Calculated properties

| crystal | symmetry | system | method | theoretical energy gap [eV] | measured |
|---|---|---|---|---|---|
| orthorhombic Al3TiHf4 | Fmmm | - | optB88-vdW | 0.00 | - |
| monoclinic Al5NiRu4 | C2/m | +3% strain along [010], no Poisson relaxation | r2SCAN+rVV10 | 0.00 | - |
| VNiGe | P4/nmm | - | DFT-PBEsol | 0.00 | - |
| trigonal RuMo2 | P-3m1 | - | hybrid DFT (HSE06) | 0.00 | - |
| tetragonal WO3 | P4/ncc | +3.6% uniaxial strain along [100], other dimensions held | B3LYP | 1.96 | unstrained WO3 (phase not stated): band gap 2.8 eV (orthorhombic) |
| orthorhombic Cd3MgSeTe3 | Amm2 | - | r2SCANh | 1.66 | - |
| tetragonal GaNi5As | P4/mmm | - | HISS | 0.00 | - |
| NaYIn2I6 | R3 | - | hybrid DFT (HSE06) | 3.51 | - |
| tetragonal AlKTe2 | P4_2/m | - | hybrid DFT (HSE06) | 2.72 | - |
| orthorhombic ordered InTe0.5Se0.5 | Ima2 | - | DFT-PBEsol | 0.00 | - |
| Y4Hf3Zr3O18 | Cm | at 2.5 GPa | hybrid DFT (HSE06) | 4.50 | - |
| Cu2TeSe6 | P-31m | - | DFT (r2SCAN) | 0.00 | - |